RPBE//r2SCAN+rVV10 run on a-Si3N4 surface model with 4.3 NH2 sites and 4.3 NH sites per nm², etch step (*N)2(*NH)SiF + HF(g) + NH3(g) → (*N)2SiF2 + *NH2 + NH3(g) (HF breaking the Si-N back bond (to *NH), with NH3 as the proton's relay), reacting Si: initial d(Si-F) = 1.61 Å, d(Si-N) = 1.70, 1.78, 1.82 Å, 1.70 Å bond broken, 1.16 nm² supercell (remark: r2SCAN+rVV10 missed its lab check on barriers; a barrierless path may exist; a higher saddle may lie on the way; its edge-sharing tetrahedra may be unusually reactive; one patch of a glass that a learned potential made; one site of one small amorphous model; other bonds change too; the saddle covers only a later part of the step; the saddle covers only part of the step; the saddle may be that of another motion; the surface is metastable, as it has a lower form) finished: backward activation energy E_a,b (adsorbed products as reference) = 0.00 eV
r2SCAN+rVV10 run on a Si dangling bond (backed by one Ge, one O and one Si) near the interface of SiO2 on Si0.5Ge0.5(001) strained to Si, 0.7 Å into the Si0.5Ge0.5 from interface 2, total charge 0, reaction: Si-H + HF → Si-F + H2 (remark: one path at one site in one model; the products have a lower arrangement; not checked against measurements) finished: reverse barrier = 1.64 eV, reaction energy (negative = exothermic) = -0.44 eV